Calculated properties

1. gaseous Hf(SiCl3)(NMe2)3, name: tris(dimethylamido)(trichlorosilyl)hafnium: ωB97M-V//ωB97X-D3(BJ) change in the cation's energy on relaxing from the neutral's geometry (the cation is rearranged) -1.02 eV
2. gaseous TeMe(OSiMe3), name: methyl(trimethylsiloxo)tellurium: ωB97M-V//ωB97X-D3(BJ) change in the cation's energy on relaxing from the neutral's geometry -0.34 eV
3. gaseous VH(vinyl)3, name: hydridotrivinylvanadium: ωB97M-V//ωB97X-D3(BJ) change in the cation's energy on relaxing from the neutral's geometry (the cation is rearranged) -3.31 eV, change in the anion's energy on relaxing from the neutral's geometry (the anion is rearranged) -1.33 eV
4. gaseous W(vtms)(CO)4, name: tetracarbonyl(vinyltrimethylsilane)tungsten: ωB97M-V//ωB97X-D3(BJ) change in the cation's energy on relaxing from the neutral's geometry (the cation is rearranged) -0.31 eV, change in the anion's energy on relaxing from the neutral's geometry (the anion is rearranged) -1.09 eV
5. gaseous RuH(hfac)(CO)2, name: dicarbonyl(hexafluoroacetylacetonato)hydridoruthenium: ωB97M-V//ωB97X-D3(BJ) change in the cation's energy on relaxing from the neutral's geometry -0.45 eV, change in the anion's energy on relaxing from the neutral's geometry -0.37 eV
6. gaseous Co(SiH3)(CO)3, name: tricarbonyl(silyl)cobalt: ωB97M-V//ωB97X-D3(BJ) change in the cation's energy on relaxing from the neutral's geometry (the cation is rearranged) -0.79 eV, change in the anion's energy on relaxing from the neutral's geometry (the anion is rearranged) -1.20 eV
7. gaseous Zr(GeH3)(NMe2)3, name: tris(dimethylamido)(germyl)zirconium: ωB97M-V//ωB97X-D3(BJ) change in the cation's energy on relaxing from the neutral's geometry -0.70 eV
8. gaseous LaCl3(thf), name: trichloro(tetrahydrofuran)lanthanum: ωB97M-V//ωB97X-D3(BJ) change in the cation's energy on relaxing from the neutral's geometry -1.20 eV